Simulation summary

| formula | symmetry | case | functional | lattice constant a [Å] | lattice constant b [Å] | lattice constant c [Å] | density [g/cm³] | mean distance to the nearest neighbour [Å] | shortest distance from N to its first shell of neighbours [Å] |
|---|---|---|---|---|---|---|---|---|---|
| HfMoN2 | Imm2 | -0.5% [100] uniaxial strain | PBE | 2.982 | 11.59 | 5.093 | 11.41 | 2.209 | 2.193 |